Computed values

[DFT-HSE06] VSe4 [C2/c]: high-frequency dielectric constant ε∞ = 7.89, refractive index = 2.81, birefringence = 0.656, sub-gap reflectivity R = 0.226, electronic contribution to the polarizability = 20.3 Å³ per formula unit
[DFT-r2SCAN] Ba4Ir3NbO12 [R-3m]: high-frequency dielectric constant ε∞ = 7.59, ionic dielectric constant = 18.6, refractive index = 2.75, birefringence = 0.998, sub-gap reflectivity R = 0.218, electronic contribution to the polarizability = 45.3 Å³ per formula unit
[DFT-r2SCAN] Ag3WO3F3 [R3]: high-frequency dielectric constant ε∞ = 4.01, ionic dielectric constant = 12.0, refractive index = 2.00, birefringence = 0.194, sub-gap reflectivity R = 0.111, electronic contribution to the polarizability = 16.8 Å³ per formula unit
[DFT-HSE06] CaB2S4 [Cccm]: high-frequency dielectric constant ε∞ = 4.79, refractive index = 2.19, birefringence = 0.209, sub-gap reflectivity R = 0.139, electronic contribution to the polarizability = 16.8 Å³ per formula unit
[DFT-HSE06] Sc4N2S3 [C2/m]: high-frequency dielectric constant ε∞ = 6.36, refractive index = 2.52, birefringence = 0.088, sub-gap reflectivity R = 0.187, electronic contribution to the polarizability = 24.0 Å³ per formula unit
[DFT-HSE06] Ba2MoO5 [I4mm]: high-frequency dielectric constant ε∞ = 3.29, refractive index = 1.81, birefringence = 0.087, sub-gap reflectivity R = 0.084, electronic contribution to the polarizability = 15.2 Å³ per formula unit
[DFT-r2SCAN] BaNd2PdO5 [P4/mbm]: high-frequency dielectric constant ε∞ = 5.20, ionic dielectric constant = 18.5, refractive index = 2.28, birefringence = 0.104, sub-gap reflectivity R = 0.152, electronic contribution to the polarizability = 18.9 Å³ per formula unit
[DFT-HSE06] Na2Ga2GeS6 [Fdd2]: high-frequency dielectric constant ε∞ = 4.14, refractive index = 2.04, birefringence = 0.116, sub-gap reflectivity R = 0.116, electronic contribution to the polarizability = 31.9 Å³ per formula unit
[DFT-r2SCAN] rubidium bromate [R3m]: high-frequency dielectric constant ε∞ = 2.73, ionic dielectric constant = 3.17, refractive index = 1.65, birefringence = 0.133, sub-gap reflectivity R = 0.061, electronic contribution to the polarizability = 7.87 Å³ per formula unit
[DFT-HSE06] AgGaGeO4 [I-4]: high-frequency dielectric constant ε∞ = 3.11, refractive index = 1.76, birefringence = 0.020, sub-gap reflectivity R = 0.076, electronic contribution to the polarizability = 10.2 Å³ per formula unit
[DFT-r2SCAN] TiSnO4 [I-4m2]: high-frequency dielectric constant ε∞ = 4.83, ionic dielectric constant = 48.1, refractive index = 2.20, birefringence = 0.060, sub-gap reflectivity R = 0.140, electronic contribution to the polarizability = 10.1 Å³ per formula unit
[DFT-HSE06] Ca2InRuO6 [P2_1/c]: high-frequency dielectric constant ε∞ = 5.11, refractive index = 2.26, birefringence = 0.050, sub-gap reflectivity R = 0.149, electronic contribution to the polarizability = 16.7 Å³ per formula unit